Computed values

formula	case	theory	remark	log10 of the rate of crossing the barrier in s⁻¹ (from the gas at 1 Torr, per free site, 25 °C)	log10 of the rate of crossing the barrier in s⁻¹ (from the gas at 1 Torr, per free site, 250 °C)	log10 of the rate of crossing the barrier in s⁻¹ (from the gas at 1 Torr, per free site, 600 °C)	log10 of the rate constant of crossing the barrier in s⁻¹ (from the adsorbed state, 25 °C)	log10 of the rate constant of crossing the barrier in s⁻¹ (from the adsorbed state, 250 °C)	log10 of the rate constant of crossing the barrier in s⁻¹ (from the adsorbed state, 600 °C)
amorphous SiO2 surface bearing 4.1 OH per square nanometer	etch step (*O)3SiF + HBr(g) → (*O)2SiBrF + *OH (HBr breaking the Si-O back bond), at the silicon atom that originally has one 1.58 Å Si-F bond and 1.60, 1.61 and 1.63 Å Si-O bonds, losing the 1.63 Å bond, 1.45 nm² per cell	transition-state theory on rev-vdW-DF2//r2SCAN+rVV10	r2SCAN+rVV10 missed its lab check on barriers; one patch of a glass that a learned potential made; one site of one small amorphous model; the reference surface relaxed to a lower form; the surface is metastable, as it has a lower form	-15.0	-7.5	-3.4	-9.7	-0.5	4.3